{"formula": "NiSn3", "sg": "P63/m", "case": "(10-10) surface, 12.2 Å film", "xc": "BLYP", "mean density of states in a window of roughly ±0.2 eV centred on EF [states/eV per atom]": 0.438}
{"formula": "CaHfO3", "sg": "Cmcm", "case": "La substituting for Ca (4-fold site), 1 in 8", "xc": "SevenNet-0 (machine-learned potential)", "substitution energy [eV]": 0.16}